Computed values

At the r²SCAN + T-matrix and Boltzmann transport level, the point defect Se_O in rhombohedral GaInO4Zn (R3m) (ordered model, O site with 1 Ga and 3 Zn nearest neighbors, neutral defect density 1e20 cm⁻³) (remark: this method missed its lab check; the real, disordered material conducts heat much less well) shows a mean defect-induced phonon scattering rate at 0.5 THz of 0.013 ns⁻¹, a mean defect-induced phonon scattering rate at 1 THz of 0.30 ns⁻¹, a mean defect-induced phonon scattering rate at 1.5 THz of 3.5 ns⁻¹, a mean defect-induced phonon scattering rate at 2 THz of 81 ns⁻¹, a mean defect-induced phonon scattering rate at 3 THz of 64 ns⁻¹ and a mean defect-induced phonon scattering rate at 4 THz of 69 ns⁻¹.
At the r²SCAN+rVV10 level, the band of the O-H stretch of hydrogen-bonded OH bonded to Si (the lower in wavenumber of 2 such; one mode per cell) at the reacting site before the step O-H* + O-SiH3* → (O)2SiH2* + H2 (earlier: SiH3(NiPr2) binds at O-H and loses NiPr2 as HNiPr2) on amorphous SiO2 with 4.1 OH per nm² (1.5 nm² cell) (remark: one small patch, and a learned potential made the glass) shows an average length of the bonds undergoing the stretching vibration of 0.977 Å, a k∥ (Cartesian, interatomic, along the bond) of 41.4 eV/Å² and a H···O hydrogen bond distance of 1.69 Å.